First-principles data

Compound, Space group, System, Method, Remark, Result
LuPdSn, No. 157, "substitutional Y impurity at the Lu site (Y(Lu)), 1 in 9", r2SCAN+D3(BJ)+SOC, doubtful: it includes the strain energy of another functional's geometry, substitutional energy -0.19 eV
Al2TeSe4, I4/m, "(101) surface, 9.7 Å film", DFT (PBEsol), -, EA 4.18 eV